DFT results

When tetragonal intermetallic PdAg2Au (P4/mmm, no. 123) is calculated with r²SCAN, the nearest-neighbour spacing d(Ag–Ag) is 2.86 Å and the shortest Pd–Au distance is 2.86 Å. When Ca2RuF8 (C2/m) is calculated with r²SCAN, the shortest Ru–F distance is 1.86 Å and the shortest Ca–F distance is 2.24 Å. When monoclinic BeICl (C2/m, no. 12) is calculated with r2SCAN+rVV10, the shortest Be–Cl distance is 2.03 Å and the shortest Be–I distance is 2.42 Å. We ran r2SCAN+rVV10 on triclinic C20H16N2O2 (P-1, no. 2) and found that its shortest C–H distance is 1.07 Å, its nearest-neighbour spacing d(C–C) is 1.20 Å, its shortest C–N distance is 1.29 Å and its shortest C–O distance is 1.36 Å. We ran r²SCAN on KTlTiF6 (P312) and found that its shortest Ti–F distance is 1.88 Å, its shortest K–F distance is 2.60 Å and its shortest Tl–F distance is 2.82 Å. When YPdGa (P-62m) is calculated with r²SCAN, the shortest Pd–Ga distance is 2.65 Å and the shortest Y–Pd distance is 2.92 Å. When cubic intermetallic LiYAuAl (F-43m, no. 216) is calculated with r²SCAN, the shortest Li–Al distance is 2.89 Å, the shortest Li–Y distance is 2.89 Å and the shortest Y–Au distance is 2.89 Å. We ran r²SCAN on tetragonal scandium chromium cobalt boride Sc2CrCo5B2 (P4/mbm, no. 127) and found that its shortest Co–B distance is 2.06 Å, its shortest Cr–Co distance is 2.50 Å and its shortest Sc–B distance is 2.50 Å. We ran r2SCAN+rVV10 on K2TeBr6 (P4/mnc) and found that its shortest Te–Br distance is 2.71 Å and its shortest K–Br distance is 3.40 Å. When Sr3Al2HfO8 (P-3m1) is calculated with r²SCAN, the shortest Al–O distance is 1.69 Å, the shortest Hf–O distance is 2.06 Å and the shortest Sr–O distance is 2.25 Å. We ran r²SCAN on BaSr2ZrO5 (Immm) and found that its shortest Zr–O distance is 2.04 Å, its shortest Sr–O distance is 2.45 Å and its shortest Ba–O distance is 3.02 Å. We ran r2SCAN+rVV10 on rhombohedral rubidium protactinium uranium sulfide Rb4PaU3S8 (R-3m, no. 166) and found that its shortest Pa–S distance is 2.79 Å, its shortest U–S distance is 2.82 Å and its shortest Rb–S distance is 3.29 Å. When tetragonal calcium cobalt fluoride CaCoF4 (I41/a, no. 88) is calculated with r2SCAN+U, the shortest Co–F distance is 1.97 Å and the shortest Ca–F distance is 2.32 Å. We ran r²SCAN on Ca3AgZn (P21/m) and found that its nearest-neighbour spacing d(Zn–Zn) is 2.49 Å, its shortest Ca–Zn distance is 3.10 Å and its shortest Ca–Ag distance is 3.12 Å. When monoclinic hafnium vanadium telluride Hf2VTe4 (C2/m, no. 12) is calculated with r2SCAN+rVV10, the shortest V–Te distance is 2.77 Å and the shortest Hf–Te distance is 2.83 Å. We ran r2SCAN+U on trigonal sodium manganese chromium fluoride NaMnCrF6 (P321, no. 150) and found that its shortest Cr–F distance is 1.91 Å, its shortest Mn–F distance is 2.10 Å and its shortest Na–F distance is 2.24 Å. We ran r²SCAN on tetragonal silver selenide Ag3Se2 (P-421m, no. 113) and found that its shortest Ag–Se distance is 2.61 Å. When triclinic C17H15ClO2S (P-1, no. 2) is calculated with r2SCAN+rVV10, the shortest C–H distance is 1.08 Å, the nearest-neighbour spacing d(C–C) is 1.37 Å, the shortest C–O distance is 1.37 Å, the shortest O–S distance is 1.50 Å and the shortest C–Cl distance is 1.74 Å. When CuPS3 (C2/m) is calculated with r²SCAN, the shortest P–S distance is 2.01 Å and the shortest Cu–S distance is 2.33 Å. We ran r2SCAN+rVV10 on rhombohedral rubidium magnesium chloride Rb4MgCl6 (R-3c, no. 167) and found that its shortest Mg–Cl distance is 2.54 Å and its shortest Rb–Cl distance is 3.17 Å. When orthorhombic intermetallic BaCuSn2 (Cmcm, no. 63) is calculated with r²SCAN, the shortest Cu–Sn distance is 2.72 Å and the shortest Ba–Sn distance is 3.47 Å. When monoclinic Hg2K2TeO6 (C2/m, no. 12) is calculated with r²SCAN, the shortest Te–O distance is 1.95 Å, the shortest Hg–O distance is 2.33 Å and the shortest K–O distance is 2.72 Å. When orthorhombic potassium indium antimonide K2InSb (Pbcm, no. 57) is calculated with r2SCAN+rVV10, the nearest-neighbour spacing d(In–In) is 2.96 Å, the shortest In–Sb distance is 2.97 Å and the shortest K–Sb distance is 3.55 Å. We ran r²SCAN on orthorhombic lithium neodymium rhenium nitride Li2NdReN4 (Pmn21, no. 31) and found that its shortest Re–N distance is 1.81 Å, its shortest Li–N distance is 2.00 Å and its shortest Nd–N distance is 2.44 Å. When triclinic MoTbO4Br (P-1, no. 2) is calculated with r²SCAN, the shortest Mo–O distance is 1.74 Å, the shortest Tb–O distance is 2.28 Å and the shortest Tb–Br distance is 2.89 Å. We ran r²SCAN on cubic intermetallic CaRhPdSn (F-43m, no. 216) and found that its shortest Ca–Rh distance is 2.87 Å, its shortest Pd–Sn distance is 2.87 Å and its shortest Rh–Sn distance is 2.87 Å. We ran r2SCAN+rVV10 on hexagonal indium gallium selenide InGa3Se4 (P63mc, no. 186) and found that its nearest-neighbour spacing d(Ga–Ga) is 2.43 Å, its shortest Ga–Se distance is 2.47 Å and its shortest In–Se distance is 2.60 Å. When K5AgBi2 (R-3m) is calculated with r2SCAN+rVV10, the shortest Ag–Bi distance is 2.73 Å, the shortest K–Bi distance is 3.53 Å, the shortest K–Ag distance is 3.62 Å and the nearest-neighbour spacing d(K–K) is 3.77 Å. When NbPdGe (Pnma) is calculated with r²SCAN, the shortest Pd–Ge distance is 2.45 Å and the shortest Nb–Ge distance is 2.73 Å. We ran r²SCAN on hexagonal intermetallic MgGa5 (P-62m, no. 189) and found that its nearest-neighbour spacing d(Ga–Ga) is 2.92 Å and its shortest Mg–Ga distance is 2.95 Å. We ran r2SCAN+rVV10 on Na2MnTe3 (C2/m) and found that its shortest Mn–Te distance is 2.74 Å and its shortest Na–Te distance is 3.01 Å. When Ba2Pd2In (C2/c) is calculated with r²SCAN, the shortest Pd–In distance is 2.82 Å and the shortest Ba–Pd distance is 3.33 Å.